DFT results

- amorphous InGaZnO4, H atom (neighbours Ga at 1.61 Å (which has 3 O), Zn at 1.77 Å (3 O); nearest O at 2.62 and 2.76 Å) at an O vacancy holding one H (charge +1; as H on metal; the missing O was bonded to 2 Ga and 1 Zn; nearest metals Ga at 1.8 Å, Zn at 2.0 Å, Ga at 2.8 Å, In at 2.9 Å and In at 3.4 Å): LAK on r2SCAN geometries (remark: such values missed their lab check, which had only other elements; a learned potential made the glass; includes a lasting rearrangement of the glass) ²H quadrupole coupling constant C_Q 0.075 MHz, asymmetry parameter of the nuclear quadrupole interaction 0.33
- amorphous Al₂O₃ with 7.2×10¹⁴ OH/cm², reaction SiMe2(NMe2)2 → SiMe2(NMe2)* + NMe2* (SiMe2(NMe2)2 = bis(dimethylamino)dimethylsilane), cell footprint 1.11 nm², gas pressure set to 10 Pa: transition-state theory on ωB97M-V//r2SCAN+rVV10 (remark: r2SCAN+rVV10 missed its lab check on sticking probabilities; a product has no bond to the surface, and might desorb; one patch of a glass that a learned potential made; other bonds change too; the product can fall back, so it assumes a further step that takes 1 s; the saddle covers only part of the step; the slab has a lower form; with estimated vibrations) log10 of the net turnover frequency in s⁻¹ at 150 °C, neglecting competing reactions -9.5, log10 of the net turnover frequency in s⁻¹ at 250 °C, neglecting competing reactions -8.6, log10 of the net turnover frequency in s⁻¹ at 350 °C, neglecting competing reactions -8.1, log10 of the net turnover frequency in s⁻¹ at 450 °C, neglecting competing reactions -8.7